| Formula | Space group | Theory | E_form [eV/atom] |
|---|---|---|---|
| ordered Cs0.5Rb0.5BrF2 | R-3m | HSE06 | -1.79 |